First-principles data

compound  case  functional  migration barrier (in all three dimensions) [eV]
zinc-blende ZnS  chlorine diffusing interstitially, q=+1  HSE06  0.89
wurtzite zinc oxide  nitrogen diffusing interstitially, q=+1, unpaired electrons: 2  r2SCAN  2.77